First-principles data

Calculations on CsCu3TiSe4 [P2_1/m, monoclinic] with hybrid DFT (HSE06) yield a calculated bandgap of 2.1 eV.